According to r²SCAN + SOC, MnO(SeO4) (C2/c, monoclinic) has a m_orb(Mn) for M ∥ [301] of -0.014 μ_B and a μ_orb of Mn (spins ∥ b) of -0.016 μ_B.

According to r²SCAN + SOC, ScNiPt6 (P4/mmm) has an anisotropy constant K of 0.14 MJ/m³ and an E_MCA of 0.11 meV per magnetic atom.

According to DFT (r2SCAN), Pd7AuP2 (I4/mmm) has a V_zz(Au) of 2.31 ×10²¹ V/m², an EFG asymmetry parameter η at the Au site of 0.00, an absolute value of eQV_zz/h at the gold nucleus of 30.5 MHz and a highest ν_NQR(Au) of 15.3 MHz.

At the r²SCAN with HSE06 band edges level, a La-for-Ba substitution in BaAl2Sb2O7 (R32, rhombohedral) (under the most favorable growth conditions for the defect) (remark: further charges may be stable) shows a midgap formation energy of 1.50 eV.

At the hybrid DFT (HSE06) level, Ra3GaO5 (I4/mcm, tetragonal) shows a largest unsigned sphere-projected magnetic moment among oxygen sites of 0.84 μ_B.

According to DFT (r2SCAN), Ba5Ge2Bi (I4/mcm, tetragonal) has a convex hull distance ΔE_hull of 5 meV atom⁻¹, a cohesive energy of 3.36 eV per atom, a D_calc of 5.37 g/cm^3 and a formation energy E_f calculated with spin–orbit coupling (SOC) of -0.825 eV per atom.

According to HSE06 + SOC, holes in the valence band of Lu2Ti2O7 (C2/m, monoclinic) has an absolute Seebeck coefficient S(T = 600 K) at doping level N = 1e+18 cm⁻³ of 769 μV K⁻¹, an absolute Seebeck coefficient S(T = 600 K) at doping level N = 1e+19 cm⁻³ of 571 μV K⁻¹, an absolute Seebeck coefficient S(T = 600 K) at doping level N = 1e+20 cm⁻³ of 374 μV K⁻¹ and an absolute Seebeck coefficient S(T = 600 K) at doping level N = 1e+21 cm⁻³ of 189 μV K⁻¹.

According to DFT (r2SCAN), RhPdPtCu (P4mm, tetragonal) has a V_zz(Pt) of 3.26 ×10²¹ V/m² and an EFG asymmetry parameter η at the Pt site of 0.00.

According to r²SCAN + SOC, CoNiCu2 (R3m, rhombohedral) has an anisotropy constant K of 0.49 MJ/m³, an E_MCA of 0.068 meV per magnetic atom, a μ₀H_K of 1.9 T, a hardness parameter κ of 1.21 and a theoretical limit of the magnetic energy product (BH)_max of 84 kJ/m³.

At the r²SCAN+U shifted to the HSE06 gap level, V2(PO4)(P2O7) (P-1) shows an absorption coefficient at 589 nm from direct transitions of 10 per μm.

According to r²SCAN + SOC, Sc3Co8Zn (R3m, rhombohedral) has an anisotropy constant K of 0.37 MJ/m³ and a μ₀H_K of 1.2 T.

According to r²SCAN+rVV10 with HSE06 band edges, interstitial Mo in 2H-MoTe2 has a (+1/0) level relative to the valence band maximum of 0.71 eV, a (+1/0) level's depth below the conduction band minimum of 0.48 eV, a (0/-1) level relative to the valence band maximum of 1.13 eV and a (0/-1) level's depth below the conduction band minimum of 0.05 eV.

At the r²SCAN + SOC level, IrSe2 (Pnma, orthorhombic) (remark: The undoped crystal's own electrons and holes change the coefficient by 10 μV/K or more up to 10²¹ per cm³ at 300 K, up to 10²¹ at 600 K and up to 10²¹ at 900 K, and the second set's often at heavier doping and lower temperature too. Those values hang on the overlap, and on giving electrons and holes the same relaxation time. r2SCAN can close a real gap) shows an intrinsic Seebeck coefficient along the c axis at 300 K of -18 μV K⁻¹.

According to r²SCAN with HSE06 band edges, a Ba-on-Bi antisite defect in monoclinic Ba2BiTaO6 (under the most favorable growth conditions for the defect) (remark: The perfect crystal gains by a distortion that a defect or a carrier set off in another calculation, so it is probably unstable at 0 K, and these numbers are for the undistorted form) has a midgap formation energy of -0.54 eV.

According to DFT (r2SCAN), NaHg6Tl (P4/mmm) has a V_zz(Tl) of -1.22 ×10²¹ V/m².

According to DD-RSH-CAM, a N-for-Ge substitution in antifluorite Mg2Ge (remark: further charges may be stable) has a (+1/0) level relative to the valence band maximum of 0.40 eV and a (+1/0) level's depth below the conduction band minimum of 0.09 eV.